CaNi7Pt48Zn7Sn (#216) by DFT (r2SCAN) => crystal density 18.19 g/cm^3, ΔE vs. competing phases 34 meV/atom, cohesion energy 5.27 eV atom⁻¹, N(EF) 0.92 per eV per atom
intermetallic LaAu2Cd8In (#141) by DFT (r2SCAN) => crystal density 9.79 g/cm^3, ΔE vs. competing phases 23 meV/atom, cohesion energy 2.09 eV atom⁻¹, N(EF) 0.23 per eV per atom
TlAgZn2Se4 (I-42m) by DFT (r2SCAN) => crystal density 6.11 g/cm^3, ΔE vs. competing phases 21 meV/atom, cohesion energy 2.78 eV atom⁻¹
TcGe2 (technetium germanide) (#12) by DFT (r2SCAN) => crystal density 8.43 g/cm^3, ΔE vs. competing phases 68 meV/atom, cohesion energy 4.80 eV atom⁻¹, N(EF) 0.37 per eV per atom
GaZrSe3 (gallium zirconium selenide) (#164) by r2SCAN+rVV10 => crystal density 5.26 g/cm^3, ΔE vs. competing phases 2 meV/atom, cohesion energy 4.63 eV atom⁻¹
intermetallic HoScOs4 (#186) by DFT (r2SCAN) => crystal density 15.71 g/cm^3, ΔE vs. competing phases 9 meV/atom, N(EF) 0.95 per eV per atom
Ba2IrPtSi2 (barium iridium platinum silicide) (#36) by DFT (r2SCAN) => crystal density 7.48 g/cm^3, cohesion energy 5.31 eV atom⁻¹, N(EF) 0.385 per eV per atom
intermetallic TaMo3PdHg (#10) by DFT (r2SCAN) => crystal density 12.94 g/cm^3, ΔE vs. competing phases 154 meV/atom, cohesion energy 4.93 eV atom⁻¹, N(EF) 0.60 per eV per atom
intermetallic Ti3TaNi12 (#229) by DFT (r2SCAN) => crystal density 9.22 g/cm^3, ΔE vs. competing phases 53 meV/atom, cohesion energy 5.25 eV atom⁻¹, N(EF) 0.69 per eV per atom
intermetallic Ru2TiAl (#123) by DFT (r2SCAN) => crystal density 8.30 g/cm^3, ΔE vs. competing phases 9 meV/atom, N(EF) 0.62 per eV per atom
4Hc-TaSe2 (#186) by rev-vdW-DF2 => crystal density 8.58 g/cm^3, ΔE vs. competing phases -56 meV/atom, N(EF) 0.87 per eV per atom; vs measured: TaSe2 (α): density = 8.6 g/cm³
Ti2PSe2 (#194) by DFT (r2SCAN) => crystal density 4.75 g/cm^3, ΔE vs. competing phases 26 meV/atom, cohesion energy 4.84 eV atom⁻¹, N(EF) 0.48 per eV per atom
Cu2AlO2 (copper aluminum oxide) (#164) by DFT (r2SCAN) => crystal density 5.97 g/cm^3, ΔE vs. competing phases 110 meV/atom, cohesion energy 5.13 eV atom⁻¹, N(EF) 0.29 per eV per atom
intermetallic BaYPt2 (#59) by DFT (r2SCAN) => crystal density 9.82 g/cm^3, ΔE vs. competing phases 63 meV/atom, cohesion energy 5.43 eV atom⁻¹, N(EF) 0.53 per eV per atom
Ba2Mg2Sb2Te (#166) by r2SCAN+rVV10 => crystal density 4.68 g/cm^3, ΔE vs. competing phases 4 meV/atom, cohesion energy 3.60 eV atom⁻¹
NiTi(BO3)2 (#148) by r2SCAN+U => crystal density 4.15 g/cm^3, ΔE vs. competing phases -8 meV/atom
PbBe2(PO4)2 (#14) by DFT (r2SCAN) => crystal density 4.48 g/cm^3, ΔE vs. competing phases -57 meV/atom, cohesion energy 5.62 eV atom⁻¹; vs measured: density = 4.504 g/cm³ (hurlbutite type, calculated from X-ray cell, X-ray diffraction)
ZnSnN2 (zinc tin nitride) (#157) by r2SCAN+rVV10 => crystal density 6.57 g/cm^3, ΔE vs. competing phases 28 meV/atom, cohesion energy 3.81 eV atom⁻¹
chalcopyrite In0.5Ga0.5P (#122) by r2SCAN+rVV10 => crystal density 4.53 g/cm^3, ΔE vs. competing phases 11 meV/atom, cohesion energy 3.62 eV atom⁻¹
BaB2O4 (#60) by r2SCAN+rVV10 => crystal density 3.83 g/cm^3, ΔE vs. competing phases 35 meV/atom, cohesion energy 6.66 eV atom⁻¹; vs measured: BaB2O4 (β, R3c): density = 3.85 g/cm³ (calculated from X-ray cell, X-ray diffraction)
ordered K0.75Na1.25BaO2 (#164) by r2SCAN+rVV10 => crystal density 4.10 g/cm^3, ΔE vs. competing phases 28 meV/atom, cohesion energy 3.90 eV atom⁻¹
MgSi8As10 (#12) by r2SCAN+rVV10 => crystal density 4.05 g/cm^3, ΔE vs. competing phases 118 meV/atom, cohesion energy 3.79 eV atom⁻¹
Ni2RuWRe2O11F (#2) by DFT (r2SCAN) => crystal density 8.48 g/cm^3, cohesion energy 5.63 eV atom⁻¹
Li2La8Si6O24(O2) (P3) by DFT (r2SCAN) => crystal density 4.95 g/cm^3, ΔE vs. competing phases 35 meV/atom, cohesion energy 6.58 eV atom⁻¹